First-principles data

At the r2SCAN meta-GGA level, Mn at the Σ13 (510)[001] STGB in bcc Mo (substituting on the most compressed Mo site, one solute atom per 0.76 nm²) (remark: this method missed its lab check) shows an energy of the segregated solute minus that of the solute on a substitutional site in bulk Mo of -0.18 eV.